Task: estimate the r²SCAN result for Dy2Ru3Ga9 (Cmcm).
Answer: per-atom electron population of the occupied Ga(4p) states 2.0 and EF-referenced center of mass of the occupied Ga 4p partial DOS -3.60 eV

Task: estimate the r²SCAN result for InB3O6 (Ibam).
Answer: per-atom electron population of the occupied O(2p) states 4.9 and band center ε_2p − E_VBM of occupied O states -3.58 eV

Task: estimate the r²SCAN result for Y2ScGe2 (Immm).
Answer: per-atom electron population of the occupied Ge(4p) states 3.2 and EF-referenced center of mass of the occupied Ge 4p partial DOS -2.65 eV

Q: What does r²SCAN give for V4InGaN2 (P-6m2)?
A: The per-atom electron population of the occupied Ga(4s) states is 1.2, the EF-referenced center of mass of the occupied Ga 4s partial DOS is -6.59 eV, the per-atom electron population of the occupied Ga(4p) states is 2.3, the EF-referenced center of mass of the occupied Ga 4p partial DOS is -3.28 eV, the per-atom electron population of the occupied N(2p) states is 4.1 and the EF-referenced center of mass of the occupied N 2p partial DOS is -6.26 eV.

Q: What does r²SCAN give for Ba5Pd6 (Cmmm)?
A: The per-atom electron population of the occupied Ba(5p) states is 6.0, the EF-referenced center of mass of the occupied Ba 5p partial DOS is -13.65 eV, the per-atom electron population of the occupied Pd(4d) states is 9.6 and the EF-referenced center of mass of the occupied Pd 4d partial DOS is -2.39 eV.

Q: What does r2SCAN+rVV10 give for K3Np2PuTe6 (C2/m)?
A: The per-atom electron population of the occupied K(3p) states is 6.0, the band center ε_3p − E_VBM of occupied K states is -14.23 eV, the per-atom electron population of the occupied Np(6d) states is 2.0, the per-atom electron population of the occupied Np(5f) states is 4.2, the band center ε_5f − E_VBM of occupied Np states is -0.73 eV and the per-atom electron population of the occupied Pu(6d) states is 2.1.

Q: What does r2SCAN+rVV10 give for C12H11ClN2O8 (C2/c)?
A: The per-atom electron population of the occupied C(2p) states is 2.6, the band center ε_2p − E_VBM of occupied C states is -4.82 eV, the per-atom electron population of the occupied H(1s) states is 0.6, the band center ε_1s − E_VBM of occupied H states is -6.06 eV, the per-atom electron population of the occupied O(2p) states is 4.7 and the band center ε_2p − E_VBM of occupied O states is -2.55 eV.

Q: What does r2SCAN+U give for Pb3Mn3(TeO6)(PO4)2 (P321)?
A: The per-atom electron population of the occupied P(3p) states is 1.1, the band center ε_3p − E_VBM of occupied P states is -6.05 eV, the per-atom electron population of the occupied Te(5s) states is 0.7, the band center ε_5s − E_VBM of occupied Te states is -10.46 eV, the per-atom electron population of the occupied Te(5p) states is 1.2 and the band center ε_5p − E_VBM of occupied Te states is -6.38 eV.